Computed values

At the HSE12 level, Al2SiSe [I-42d, #122] shows a harmonic mean of the directional hole effective masses of 0.536 m0.
According to DFT (LDA), a slab model of the (100) surface of Nb3W4Mo4 (~14 Å thick, indexed on the ordered crystal's axes, outermost W replaced by Ta) has an electronic density of states near the Fermi level (within about 0.2 eV) of 0.756 states/eV per atom.
At the PBEsol+SOC level, the point defect Pt(Si) in α-cristobalite SiO2 (on 1 of 8 sublattice sites) (remark: doubtful: the moment doesn't fit the electron count, so bands are partly filled on this k-mesh) shows a net spin magnetisation per cell of 1.054 μ_B, a max. atomic spin moment ms of 0.472 μ_B and a largest single-atom μ_orb (magnitude) of 0.231 μ_B.
At the DFT-PBEsol level, the (1 0 0) surface plane of Nb6Mo [C2/m, #12] (thickness t = 15.3 Å) shows a calculated energy gap of 0.00 eV.
According to vdW-DF-cx, the point defect Ge(As) in Al5P3AsSb [R3m, #160] (on 1 of 4 sublattice sites) (remark: doubtful: the moment doesn't fit the electron count, so bands are partly filled on this k-mesh) has a net spin magnetisation per cell of 0.556 μ_B and a max. atomic spin moment ms of 0.046 μ_B.
At the r²SCAN+rVV10 level, the (11-20) surface plane of MnPbTeO6 [P312, #149] (thickness t = 10.2 Å) (remark: not the ground state; doubtful: it includes the strain energy of another functional's geometry) shows a surface energy γ of 1.30 J m⁻².
According to DFT-HSE06, the (110) surface of LaPt3Al2 [Cmcm] (12.7 Å film) (remark: doubtful: it includes the strain energy of another functional's geometry) has a surface energy γ of 1.51 J m⁻².
At the DFT (LDA) level, Ga4Al2P3Sb3 [Cm, #8] shows a calculated largest energy gap near the Fermi level of 0.392 eV and a calculated energy gap between occupied and unoccupied states of 0.392 eV.